Within r²SCAN, TiVCo (Cmcm) is found to have a Curie temperature (Tc) of 438 K, a mean-field estimate of the ordering temperature of 572 K, a ΘCW of 572 K and a total magnon bandwidth W_mag of 568 meV. Within r²SCAN+U, AgFeF₅ (C2/c) is found to have a Curie temperature (Tc) of 177 K, a mean-field estimate of the ordering temperature of 409 K, a ΘCW of -295 K, a total magnon bandwidth W_mag of 257 meV, a spin-wave stiffness of 87 meV Å² and an exchange stiffness of 1.4 pJ/m. Fr₂MnBr₅ (I4mm) was studied in r²SCAN+U+rVV10, where its Curie temperature (Tc) equals 64 K, its mean-field estimate of the ordering temperature equals 83 K, its ΘCW equals 83 K, its total magnon bandwidth W_mag equals 21 meV, its spin-wave stiffness equals 98 meV Å² and its exchange stiffness equals 0.50 pJ/m. Within r²SCAN+U+rVV10, Rb₃MnBr₇ (P4/mbm) is found to have a Curie temperature (Tc) of 36 K, a mean-field estimate of the ordering temperature of 85 K, a ΘCW of 85 K and a total magnon bandwidth W_mag of 29 meV. KMnF₆ (P1̄) was studied in r²SCAN+U, where its Curie temperature (Tc) equals 25 K, its mean-field estimate of the ordering temperature equals 38 K, its ΘCW equals 38 K, its total magnon bandwidth W_mag equals 18 meV, its spin-wave stiffness equals 32 meV Å² and its exchange stiffness equals 0.24 pJ/m. Ra₂ScIrO₆ (Fm3̄m) was studied in r²SCAN, where its Curie temperature (Tc) equals 267 K, its mean-field estimate of the ordering temperature equals 345 K, its ΘCW equals 345 K and its total magnon bandwidth W_mag equals 126 meV. Ba₃YFe₂O₈ (P3̄m1) was studied in r²SCAN, where its Curie temperature (Tc) equals 101 K, its mean-field estimate of the ordering temperature equals 135 K, its ΘCW equals 135 K and its total magnon bandwidth W_mag equals 28 meV. Within r²SCAN+rVV10, Cs₄VS₄ (P4₂/nmc) is found to have a Curie temperature (Tc) of 3.9 K, a mean-field estimate of the ordering temperature of 5.3 K, a ΘCW of 5.3 K, a total magnon bandwidth W_mag of 6.1 meV, a spin-wave stiffness of 24 meV Å² and an exchange stiffness of 0.03 pJ/m.